formula & space group & system & theory & lattice constant a [angstrom] & avg. dopant–NN distance (16 neighbors) [angstrom] & atomic volume change ΔΩ/Ω$_{0}$ [%] \\
\hline
CeNi$_{2}$ & Fd$\bar{3}$m & La substitutional on Ce (LaCe), substituted fraction x = 1/8 & GGA-PBEsol & 7.084 & 2.998 & 0.959 \\